Calculated properties

Compound & System & Method & Remark & log10 of the equilibrium site occupancy (fraction of sites) by the intact molecule at 250 °C, neglecting reactions \\
\hline
clean TiN(100) surface & tricarbonyl(trimethylenemethane)ruthenium adsorbed on a full inhibitor layer of benzotriazole (bound by benzotriazole → C6H4N3* + ½ H2; 5.0 per nm²), lateral cell area 1.78 nm², under 10 Pa of gas & transition-state theory on optB88-vdW//r2SCAN+rVV10 & not checked against measurements; with estimated vibrations & -9.7 \\
bare Ru(0001) & dichlorobis(cyclopentadienyl)hafnium adsorbed on a full inhibitor layer of acetylacetone (enol) (bound by Hacac → C5H7O2* + ½ H2; 2.5 per nm²), less one molecule per cell,, 1.57 nm² cell, gas at 10 Pa & transition-state theory on optB88-vdW//r2SCAN+rVV10 & not checked against measurements; with estimated vibrations & -2.8 \\
clean (111) surface of copper & tetrakis(ethylmethylamido)hafnium adsorbed on a full inhibitor layer of pyridine (bound by pyridine → C5H4N* + ½ H2; 4.7 per nm²), less one molecule per cell,, lateral cell area 1.48 nm², under 10 Pa of gas & transition-state theory on rev-vdW-DF2//r2SCAN+rVV10 & not checked against measurements; with estimated vibrations & -8.9 \\
amorphous Si3N4 with 4.3 NH2 and 4.3 NH per nm² & dimethylbis(methylcyclopentadienyl)hafnium adsorbed on a full inhibitor layer of acetylacetone (enol) (bound by Hacac + NH2* → C5H7O2* + NH3; 3.4 per nm²), less one molecule per cell,, 1.16 nm² cell, gas at 10 Pa & transition-state theory on ωB97M-V//r2SCAN+rVV10 & not checked against measurements; one patch of a glass that a learned potential made; the slab has a lower form; with estimated vibrations & -5.3 \\